Calculated properties

reaction SiH4* + Cl* → SiH3* + HCl* on Ru/Si-terminated CsCl-type RuSi(110) precovered with 7.2 Cl per nm², slab area 0.97 × 10⁻¹⁴ cm² per cell by RPBE//rev-vdW-DF2 (remark: the surface itself rearranges; the layer rearranges into a higher form than its reference, and a lower one may exist; it binds differently on the clean surface; the clean surface's value is doubtful) → energy of the transition state less that on the clean surface, both relative to the gas 1.75 eV
perovskite CaTiO3 with 2 Nd for Ca and 2 Al for Ti in 8 formula units, one quasi-random cell, stress-free by LDA (remark: not checked against measurements; the perovskite cell's tilts and polarity may come from its cation order) → energy relative to 0.75 perovskite CaTiO3 + 0.25 perovskite NdAlO3 44.5 meV per formula unit
amorphous multicomponent oxide with In, Ga and Zn cations in a mole ratio of 1:4:1, Ga atom (bonded to 4 O at 1.82 to 1.86 Å) (the highest in coupling of 3 such), defect-free, melt-quenched sample 3 by LAK on r2SCAN geometries (remark: such values missed their lab check; a learned potential made the glass) → quadrupole coupling C_Q of ⁷¹Ga 21.1 MHz
bare Ir(111), band of the Ir-H stretch of IrH bonded to 9 Ir and Si (one mode per cell) at the reacting site after the step SiH3* → SiH2* + H* (earlier: SiH4 dissociates at its bond to H), 1.0 nm² cell by r2SCAN+rVV10 (remark: such values missed their lab check in r2SCAN+rVV10; one H had left the Si atom beforehand, which the equation doesn't show; the product may have lower forms) → harmonic wavenumber 2140 cm-1, anharmonic wavenumber (Morse estimate) 2060 cm-1, harmonic wavenumber with D in place of H 1517 cm-1